First-principles data

the aqueous cleavage of the Si-C bond of Si(CH3)(OH)2-CH3 (a cluster model of a low-k organosilicate) by OH⁻, 3 further explicit waters, etchant at 1 mol/L, associative path by LC-ωPBE-D3(BJ)/SMD//B3LYP-D4 (remark: this method missed its lab check; B3LYP-D4 and ωB97M-V disagree, so the saddle may be misplaced) → Gibbs energy of activation at 25 °C taken as the largest increase from the reactants or any preceding minimum 151.5 kJ mol⁻¹, decadic logarithm of the Eyring–Polanyi rate per bond in s⁻¹ at 25 °C with etchant at 1 mol dm⁻³ -13.7
H3PO4-mediated Ge–O bond scission in the GeO model cluster Ge(OH)-OGeOH in water, 3 additional explicit water molecules, 1 M etchant, associative mechanism by ωB97M-V/SMD//B3LYP-D4 (remark: this method missed its lab check; counts from a minimum that may not be reached; rough, as its top isn't a saddle) → Gibbs energy of activation at 25 °C taken as the largest increase from the reactants or any preceding minimum on or off the reaction path 28.2 kJ mol⁻¹, decadic logarithm of the Eyring–Polanyi rate per bond in s⁻¹ at 25 °C with etchant at 1 mol dm⁻³ 7.8, Eyring log(k2/M⁻¹ s⁻¹) per bond at 25 °C and infinite dilution 9.8
oxidation of the Si-Si bond in the SiH(OSiH3)2-SiH3 cluster (a model for the native oxide of silicon) by H2O2 in the presence of NH3 in aqueous medium, nonconcerted oxidation, 3 additional explicit H₂O, 1 M preformed etchant complex by ωB97M-V/C-PCM//B3LYP-D4 (remark: this method missed its lab check; rough, as its top isn't a saddle) → Gibbs energy of activation at 25 °C taken as the largest increase from the reactants or any preceding minimum 66.5 kJ mol⁻¹, log10 of the reaction rate per bond in 1/s from the Eyring equation at 25 °C with the preassociated etchant complex at 1 M 1.1
the aqueous cleavage of the Si-O bond of Si(OH)2-O in the ring Si(OH)2O(SiH2O)4 (a cluster model of SiO2) by HF2⁻, 3 further explicit waters, etchant at 1 mol/L, associative path by ωB97M-V/SMD//B3LYP-D4 (remark: this method missed its lab check; rough, as its top isn't a saddle) → Gibbs energy of activation at 25 °C taken as the largest increase from the reactants or any preceding minimum 38.7 kJ mol⁻¹, decadic logarithm of the Eyring–Polanyi rate per bond in s⁻¹ at 25 °C with etchant at 1 mol dm⁻³ 6.0, Eyring log(k2/M⁻¹ s⁻¹) per bond at 25 °C and infinite dilution 6.0
Ti-N scission by H2SO4 at an oxidized Ti nitride surface (aqueous, cluster model Ti(OH)3-NHTi(OH)3), microsolvated by 3 additional H2O, c(preassociated etchant) = 1 mol/L, entering ligand first adds to the metal center by ωB97M-V/C-PCM//B3LYP-D4 (remark: this method missed its lab check; the metal has fewer neighbors than in many solids, so may react far more easily than its film; the metal may hold too few waters; ωB97M-V's barriers on metals are below measured ones; forms with a further bridge, which can be much lower, were left out) → Gibbs energy of activation at 25 °C taken as the largest increase from the reactants or any preceding minimum 28.9 kJ mol⁻¹, log10 of the reaction rate per bond in 1/s from the Eyring equation at 25 °C with the preassociated etchant complex at 1 M 7.7
H3PO4-mediated Sc–N bond scission in the ScN model cluster ScF2(H2O)-NHSc(OH)2(H2O) in water, 3 additional explicit waters, etchant concentration 1 mol L⁻¹, via initial coordination of the entering ligand to the metal, not the lowest route located by ωB97M-V/SMD//B3LYP-D4 (remark: this method missed its lab check; the metal has fewer neighbors than in many solids, so may react far more easily than its film; the metal may hold too few waters; ωB97M-V's barriers on metals are below measured ones; forms with a further bridge, which can be much lower, were left out) → Gibbs energy of activation at 25 °C taken as the largest increase from the reactants or any preceding minimum 64.2 kJ mol⁻¹
cleavage by HF with H3PO4 of the Si–N bond of Si(OSiH3)(NH2)2–NHSiH3, a silicon oxynitride cluster, in aqueous medium, associative route in 1 M pre-associated etchant with 3 extra explicit solvent waters, an alternative to the lowest-lying route located by PBE0-D3(BJ)/SMD//B3LYP-D4 (remark: this method missed its lab check; ωB97M-V's Si-N barriers are far below those from measured etch rates) → Gibbs energy of activation at 25 °C taken as the largest increase from the reactants or any preceding minimum 47.4 kJ mol⁻¹
oxidative attack of HO2⁻ on the Si–Si bond of the SiH(SiH3)2–SiH3 cluster model of Si in water, with 1 more explicit water and 1 M etchant, oxidation over multiple steps by PBE0-D3(BJ)/SMD//B3LYP-D4 (remark: this method missed its lab check; with so few waters the barrier may be far off) → Gibbs energy of activation at 25 °C taken as the largest increase from the reactants or any preceding minimum 35.0 kJ mol⁻¹, decadic logarithm of the Eyring–Polanyi rate per bond in s⁻¹ at 25 °C with etchant at 1 mol dm⁻³ 6.7
the aqueous cleavage of the Si-Si bond of SiF3-SiH2F (a cluster model of silicon) by HF, 3 further explicit waters, etchant at 1 mol/L, an alternative to the lowest path found, associative path by r2SCAN-D4/SMD//B3LYP-D4 (remark: this method missed its lab check) → Gibbs energy of activation at 25 °C taken as the largest increase from the reactants or any preceding minimum 103.8 kJ mol⁻¹
the aqueous cleavage of the Si-O bond of Si(NH2)3-OSiH3 (a cluster model of silicon oxynitride) by HO2⁻ (keeping its O-O bond), 3 further explicit waters, etchant at 1 mol/L, associative path by PBE0-D3(BJ)/SMD//B3LYP-D4 (remark: this method missed its lab check; probably overstates the barrier, as another protonated group would leave first) → Gibbs energy of activation at 25 °C taken as the largest increase from the reactants or any preceding minimum 72.9 kJ mol⁻¹, decadic logarithm of the Eyring–Polanyi rate per bond in s⁻¹ at 25 °C with etchant at 1 mol dm⁻³ 0.0
aqueous-phase Si–N bond cleavage of Si(SiH3)2(NH2)–NHSiH3 (Si-rich nitride cluster) by HF2⁻ ion, with 3 extra explicit water molecules and 1 M etchant, via an associative route other than the lowest route identified by r2SCAN-D4/SMD//B3LYP-D4 (remark: this method missed its lab check; ωB97M-V's Si-N barriers are far below those from measured etch rates) → Gibbs energy of activation at 25 °C taken as the largest increase from the reactants or any preceding minimum 54.5 kJ mol⁻¹
wet-etch step in which aqueous H2PO4⁻ breaks the Si-O bond of the SiO2 cluster model Si(OSiH3)2(OH)-OH, 3 additional explicit water molecules, 1 M etchant, associative mechanism by r2SCAN-D4/SMD//B3LYP-D4 (remark: this method missed its lab check) → Gibbs energy of activation at 25 °C taken as the largest increase from the reactants or any preceding minimum 42.6 kJ mol⁻¹, decadic logarithm of the Eyring–Polanyi rate per bond in s⁻¹ at 25 °C with etchant at 1 mol dm⁻³ 5.3
aqueous-phase attack of the HF2⁻ ion that cleaves the Si–N bond of Si(NH2)2(OH)-NHSiH3 (a cluster representing silicon nitride), 1 further explicit water, etchant at 1 M, a competing associative pathway, the lowest found being a different one by LC-ωPBE-D3(BJ)/SMD//B3LYP-D4 (remark: this method missed its lab check; with so few waters the barrier may be far off; ωB97M-V's Si-N barriers are far below those from measured etch rates) → Gibbs energy of activation at 25 °C taken as the largest increase from the reactants or any preceding minimum 69.9 kJ mol⁻¹
Ge–N bond-breaking reaction of GeF3-NHGe(OH)3 (a cluster representing an oxidized germanium nitride surface) with F⁻ in water, 3 additional explicit water molecules, 1 M etchant, associative mechanism by ωB97M-V/C-PCM//B3LYP-D4 (remark: this method missed its lab check) → Gibbs energy of activation at 25 °C taken as the largest increase from the reactants or any preceding minimum 46.8 kJ mol⁻¹, decadic logarithm of the Eyring–Polanyi rate per bond in s⁻¹ at 25 °C with etchant at 1 mol dm⁻³ 4.6
Si-Si oxidation by ClO⁻(aq) at SiF2-Si (edge of H-passivated Si10 cage, Si(100) cluster model), microsolvated by 3 additional H2O, etchant at 1 M, multistep oxidative route, not the lowest identified by r2SCAN-D4/SMD//B3LYP-D4 (remark: this method missed its lab check; rough, as a constrained structure stands in for a saddle; only the oxidant's O transfer was searched, and its Cl transfer may be much faster) → Gibbs energy of activation at 25 °C taken as the largest increase from the reactants or any preceding minimum 38.4 kJ mol⁻¹
aqueous etch step in which H2O cleaves the Ge-Ge bond of GeH(GeH3)2-GeH3 (cluster model of Ge) with assistance from H3PO4, direct mechanism with no adduct intermediate, 3 additional explicit waters, etchant concentration 1 mol/L by PBE0-D3(BJ)/SMD//B3LYP-D4 (remark: this method missed its lab check; rough, as its top isn't a saddle; ωB97M-V's barriers for Ge and SiGe are far above those from measured etch rates) → Gibbs energy of activation at 25 °C taken as the largest increase from the reactants or any preceding minimum 187.4 kJ mol⁻¹, decadic logarithm of the Eyring–Polanyi rate per bond in s⁻¹ at 25 °C with etchant at 1 mol dm⁻³ -20.0